{"compound": "tetragonal silver gallium sulfide", "system": "point defect Mo_Ga, 1 in 10", "method": "r2SCAN meta-GGA", "energy of substitution [eV]": 2.10}